compound & space group & method & remark & mixing enthalpy with respect to P4/mmm Ga2PN and P4/mmm Al2PN [meV per atom] \\
\hline
AlGaPN & I-4m2 & PET-OMAD-S (machine-learned potential) & doubtful: the cell and its end members may not have kept one structure & 6.647 \\